Computed values

| crystal | functional | remark | result |
|---|---|---|---|
| BeP$_{2}$(11$\bar{1}$)/cubic HfO$_{2}$(111) heterointerface | r2SCAN+rVV10 with HSE06 band edges | - | hole barrier from BeP$_{2}$ into HfO$_{2}$ 3.11 eV; electron barrier from HfO$_{2}$ into BeP$_{2}$ -0.78 eV |
| HfS$_{3}$(001)/In$_{4}$Te$_{3}$(010) heterointerface | r2SCAN+rVV10 with HSE06 band edges | - | hole barrier from HfS$_{3}$ into In$_{4}$Te$_{3}$ -1.96 eV; electron barrier from In$_{4}$Te$_{3}$ into HfS$_{3}$ -0.49 eV |
| CuCl(110)/AlP(110) heterointerface | HSE06 | this method missed its lab check | hole barrier from CuCl into AlP 0.10 eV; electron barrier from AlP into CuCl 0.19 eV |
| Fm-3m SrF2(111) on P-3m1 CaO2H2(0001) | r2SCAN+rVV10 with HSE06 band edges | - | hole barrier from SrF$_{2}$ into CaO$_{2}$H$_{2}$ -2.33 eV; electron barrier from CaO$_{2}$H$_{2}$ into SrF$_{2}$ 0.60 eV |